DFT results

compound, space group, case, theory, remark, result
Co₄Se₄Br₃Cl, P1, -, r2SCAN+rVV10, doubtful, harmonic average of the effective mass of holes over crystal directions 2.243 m₀
zirconium disulphide, R3̄m, "two-dimensional (2D) nanosheet, layer count 4", SevenNet-l3i5+D3(BJ) (machine-learned potential), -, cleaving energy 0.4 J m-2
vanadium(IV) oxybromide, Immm, "two-dimensional (2D) nanosheet, layer count 3", LDA+U, -, highest spin moment of any atom 1.137 Bohr magnetons
Sn₂GeS₂Se₄, P3m1, "Ga_Sn center (next to 3 S and 3 Se), sublattice concentration 1/8", MS1, doubtful: it includes the strain energy of another functional's geometry, substitution energy 0.6 eV
GeSiCSn, Pm, "Vac_C (q = 0) center (next to 1 Si), vs. pure elements, 32 atoms/cell", PET-OMAD-S (machine-learned potential), -, energy of formation -0.7 eV
indium gallium telluride In₂GaTe₃, P3̄m1, -, DFT (r2SCAN), -, mean density of states in a window of roughly ±0.4 eV centred on E_F 0.425 states/eV per atom
ZrPS, C2/m, "Zrᵢ (q = 0) center, periodic cell with 30 atoms", DFT (LDA), -, mean density of states in a window of roughly ±0.4 eV centred on E_F 0.234 states/eV per atom
Ni₃PdAl₄ intermetallic, R3, -, DFT (r2SCAN), -, calculated density 6.414 g/cm^3; mean nearest-neighbour (NN) spacing 2.420 Å; Pd–neighbour distance averaged over the 7 closest atoms 2.523 Å; Ni–neighbour distance averaged over the 7 closest atoms 2.488 Å
rubidium telluride Rb₂Te₅, C2/m, -, r2SCAN+rVV10, -, theoretical min. direct gap 0.658 eV
Na2LaSbTe2S2, P2/m, -, DFT (PBEsol), -, K_0 33 GPa
MnIn₂S₂Se₂, C2, -, DFT (r2SCAN), -, highest spin moment of any atom 4.363 Bohr magnetons
strontium lanthanum silver germanide SrLaAg₂Ge₂, P3̄m1, -, BEEF-vdW, -, mean density of states in a window of roughly ±0.4 eV centred on E_F 0.625 states/eV per atom
Sc₃RuPt₂ intermetallic, -, "slab model of the (101̄0) surface, slab thickness ca. 12 Å, Miller indices {211} in the underlying cubic lattice, Cu substitution at the outermost Pt positions", vdW-DF-C09, -, workfunction 3.1 eV
Ru₄CoAl₅ intermetallic, P4/mmm, "(110) face, 6.3 Å thin film", DFT (r2SCAN), -, total magnetic moment per atom 0.2 μB/atom
Ba₂CuTeO₆, I4/mmm, -, DFT (r2SCAN), -, mean density of states in a window of roughly ±0.4 eV centred on E_F 0.079 states/eV per atom; spin polarization ratio near the Fermi energy -87.15 %; highest spin moment of any atom 0.681 Bohr magnetons
Mg₃Cd₃S₂Se₄, P3m1, "Cd_Mg (q = 0) center (next to 3 S and 1 Se), periodic cell with 36 atoms", hybrid DFT (HSE06), -, average displacement of first-nearest-neighbor atoms away from the defect site 0.074 Å; maximum host-atom displacement Δr_max 0.095 Å
In4HgSe3, Pmn21, "(110) surface, 12.0 Å film", DFT (LDA), -, electron affinity χ 4.1 eV
Mn₂Pd₃Au₆ intermetallic, C2/m, -, WC, -, total magnetic moment per atom 0.8 μB/atom
Ge₇S₃SeTe₃, P1, "Cu_Ge center (next to 1 S and 2 Se), sublattice concentration 1/14", hybrid DFT (HSE06), -, theoretical energy separation between the highest filled and lowest empty states 0.000 eV
mercury thallium lead bromide HgTl₂PbBr₄, C2/m, -, PBEsol+D3(BJ), doubtful: it relaxed to a cell whose proportions differ from the given one's by over 8%, average volume per atom 30 Å^3/atom
Hf4Ru7Si6, Im-3m, "neutral Hf vacancy, 34-atom cell", HSE03, -, mean density of states in a window of roughly ±0.4 eV centred on E_F 0.473 states/eV per atom
PuOsB4, Cmmm, "Ru substituting for Os, 1 in 4", DFT (LDA), not the ground state; doubtful: it includes the strain energy of another functional's geometry, substitution energy -0.3 eV
Y₃Pd₂Sn₃ intermetallic, P31m, -, DFT (r2SCAN), -, mean density of states in a window of roughly ±0.4 eV centred on E_F 0.470 states/eV per atom
α-trigermanium tetranitride, -, "Zn_Ge center (site 1 of 2), sublattice concentration 1/12", r2SCAN+rVV10, -, theoretical width of the largest electronic gap close to E_F 2.063 eV; theoretical energy separation between the highest filled and lowest empty states 0.035 eV